First-principles data

monoclinic Zr$_3$O$_3$N$_2$ in No. 8 | GW (G0W0@r2SCAN) | calculated band gap 4.16 eV
rhombohedral digallium trisulfide in No. 166 | GW (G0W0@r2SCAN) | calculated band gap 1.15 eV; vs measured: Ga2S3 (α): band gap = 3.42 eV (77 K, transmission and reflectivity)
rhombohedral Rb$_3$Dy$_3$ZrS$_8$ in No. 166 | HSE (remark: 4f levels left out) | calculated band gap 2.73 eV
orthorhombic CsGd$_2$Ag$_3$Te$_5$ in No. 63 | HSE | calculated band gap 1.61 eV
KSn2Se4 in Cm | r2SCAN+rVV10 | calculated band gap 1.61 eV
monoclinic Mg$_2$NiWO$_6$ in No. 14 | r2SCAN+U | calculated band gap 3.13 eV
tetragonal CrMn$_2$Fe$_5$ in No. 139 | r²SCAN | calculated band gap 0.00 eV
rhombohedral Ni$_5$Cr(PO$_4$)$_6$ in No. 146 | HSE | calculated band gap 0.63 eV
full-Heusler Co$_2$TiSn | r²SCAN | calculated band gap 0.00 eV
rhombohedral NaRh(CO$_3$)$_2$ in No. 148 | HSE | calculated band gap 3.91 eV
Rb2WSCl5 in I4mm | HSE | calculated band gap 2.06 eV
orthorhombic Ca$_5$Ag in No. 62 | r²SCAN | calculated band gap 0.00 eV